HSE06 run on β-strontium hafnium sulfide, Sc_{Sr}, 1 out of 8 (remark: doubtful: it includes the strain energy of another functional's geometry) finished: energy of substitution = 1.5 eV
PET-OMat-S (machine-learned potential) run on Ag3Zn4Al2 (C2/m), neutral Ag vacancy (next to 2 Ag, 3 Al and 7 Zn), 36-atom cell, from the pure elements finished: energy of formation = 0.5 eV
r²SCAN run on Ti₂Ge(001) slab (I4/mmm), 14.3-Å-thick slab finished: surface energy per unit area = 1.6 J m-2
SCAN run on Sn₄SiGe₃ (Pm), v_{Sn}× (site 8 of 8), 32-atom host supercell finished: calculated energy gap between occupied and unoccupied states = 0.000 eV
MACE-MPA-0 (machine-learned potential) run on SnGe4 (Cm), neutral Ge vacancy (site 6 of 8), 30-atom cell, Ge-rich finished: energy of formation = 1.1 eV
AM05 run on WMo₇ (R3̄m) finished: N(E) within ~0.4 eV of EF = 0.661 states/eV per atom
PET-OMat-S (machine-learned potential) run on IrPt₂B₂ (C2/m) finished: formation energy = -0.2 eV atom⁻¹
PET-OMAD-S (machine-learned potential) run on Au7In6Sb2 (P-3m1) finished: elastic constant C11 = 87.88 GPa, elastic constant C12 = 82.04 GPa, elastic constant C13 = 68.97 GPa, elastic constant C33 = 88.44 GPa, elastic constant C44 = 12.78 GPa
PBEsol run on NaAcPb2Se4 (I-4m2) finished: hole effective mass mh* harmonically averaged over directions = 0.316 mₑ
EV93 run on SiN2 (Pa-3), Cd substituting for Si, 6.25% Cd finished: total spin moment ms of the cell = 1.998 Bohr magnetons, largest local magnetic moment (spin contribution) = 0.217 Bohr magnetons
HSE06 run on VMoB₂ (Pmc2₁) finished: vL (polycrystal) = 9.252 km/s, polycrystalline shear wave velocity = 5.584 km/s, ΘD (elastic) = 867.1 K
r²SCAN run on Tl₂PbZrS₄ (C2/c), Liᵢ×, 32-atom host supercell finished: maximum displacement of a host atom from its unrelaxed position = 0.456 Å
HSE06 run on LaNi₃Zn₂(110) slab (Cmcm), 18.4-Å-thick slab (remark: doubtful: it includes the strain energy of another functional's geometry) finished: surface energy per unit area = 1.2 J m-2
HSE06 run on Bi₃GaO₆(001) slab (P2₁/c), 8.1-Å-thick slab finished: IP = 5.8 eV
TASK run on BaLaCuS₂Se (Cmcm) finished: calculated largest energy gap near the Fermi level = 2.138 eV, calculated energy gap between occupied and unoccupied states = 2.138 eV
r2SCAN-L run on Sr₄FePtO₈ (Cmmm) finished: magnetization M = 0.3 μ_B/atom